gaseous TiCl3(NC4H8) (name: trichloro(pyrrolidino)titanium) was studied in binary-encounter-Bethe (BEB) theory on G0W0 levels//ωB97X-D3(BJ) (remark: not checked against measurements), where its total electron-impact ionization cross section at 10 eV equals 0.0559 Å², its total electron-impact ionization cross section at 12 eV equals 0.476 Å², its total electron-impact ionization cross section at 15 eV equals 3.69 Å², its total electron-impact ionization cross section at 20 eV equals 9.81 Å², its total electron-impact ionization cross section at 30 eV equals 18.4 Å² and its total electron-impact ionization cross section at 50 eV equals 25.2 Å².
gaseous ZrFCl2 (name: dichlorofluorozirconium) was studied in binary-encounter-Bethe (BEB) theory on G0W0 levels//ωB97X-D3(BJ) (remark: not checked against measurements), where its total electron-impact ionization cross section at 10 eV equals 0.207 Å², its total electron-impact ionization cross section at 12 eV equals 0.419 Å², its total electron-impact ionization cross section at 15 eV equals 1.90 Å², its total electron-impact ionization cross section at 20 eV equals 4.83 Å², its total electron-impact ionization cross section at 30 eV equals 8.59 Å² and its total electron-impact ionization cross section at 50 eV equals 11.6 Å².
gaseous GeCl3(NHtBu) (name: (tert-butylamino)trichlorogermane) was studied in binary-encounter-Bethe (BEB) theory on G0W0 levels//ωB97X-D3(BJ) (remark: not checked against measurements), where its total electron-impact ionization cross section at 10 eV equals 0.0267 Å², its total electron-impact ionization cross section at 12 eV equals 0.334 Å², its total electron-impact ionization cross section at 15 eV equals 3.12 Å², its total electron-impact ionization cross section at 20 eV equals 9.44 Å², its total electron-impact ionization cross section at 30 eV equals 18.3 Å² and its total electron-impact ionization cross section at 50 eV equals 25.5 Å².
Within binary-encounter-Bethe (BEB) theory on G0W0 levels//ωB97X-D3(BJ), gaseous Ta(OMe)5 (name: pentamethoxotantalum) (remark: not checked against measurements) is found to have a total electron-impact ionization cross section at 10 eV of 0.00214 Å², a total electron-impact ionization cross section at 12 eV of 1.06 Å², a total electron-impact ionization cross section at 15 eV of 3.58 Å², a total electron-impact ionization cross section at 20 eV of 9.79 Å², a total electron-impact ionization cross section at 30 eV of 19.0 Å² and a total electron-impact ionization cross section at 50 eV of 27.1 Å².